First-principles data

r2SCAN+rVV10 predicts that the band of the wag of CH2 bonded to C and Zn (mixed with the rock of CH3 bonded to C; one mode per cell) at the reacting site after the step Hf-O-H* + ZnEt2 → Hf-O-ZnEt* + C2H6 (earlier: HfCl4 binds at O-H and loses Cl as HCl, then H2O replaces the grafted group's Cl with OH, releasing HCl (three times)) on α-cristobalite SiO2(101) with 4.9 single silanols per nm² (1.6 nm² cell) (remark: the product may have lower forms) has a contribution of the assigned motion to the band of 53 %.